Compound & Symmetry & Functional & Remark & Cs$_{2}$SrSn$_{2}$Se$_{4}$–Cs$_{2}$SrGe$_{2}$Se$_{4}$ mixing energy (C2/m endmembers as reference) [meV/atom] \\
\hline
monoclinic SnSrCs$_2$GeSe$_4$ & #8 & PBEsol+D3(BJ) & doubtful: it includes the strain energy of another functional's geometry & -4.788 \\